HgHfF6 [P4_2/mcm]
functional: HSE
formation energy: -3.0 eV/atom

CaTiVO5 [Pmn2_1]
functional: r²SCAN
volume: 13 Å³/atom

CeScSi-type GdTiGe
functional: r²SCAN
bulk modulus: 88 GPa

Ba2AuBi6 [Fm-3m]
functional: r2SCAN+rVV10
volume: 33 Å³/atom

LuIr3B2 [P6/mmm], without spin polarization
functional: r²SCAN
density: 16.25 g/cm³
cohesive energy: 7.08 eV/atom
states at Fermi level: 0.28 per eV per atom

norsethite barium magnesium carbonate [R-3m]
functional: HSE
computed least direct gap: 6.18 eV

ScAl3O6 [R3]
functional: HSE
magnetic moment: 0.0 μB/atom

cubic antiperovskite Sr3BiN
functional: r²SCAN
electronic permittivity by r2SCAN: 9.26

CdThF6 [Pmma]
functional: r²SCAN
computed band gap: 5.6 eV

magnesite (MgCO3) [R-3c]
functional: HSE
magnetic moment: 0.0 μB/atom

Li15Mg2Ge2 [R-3m]
functional: GGA-PBE
formation energy: -0.2 eV/atom

(S4)(AsF6)2 [P-1]
functional: r2SCAN+D4
formation energy: -1.8 eV/atom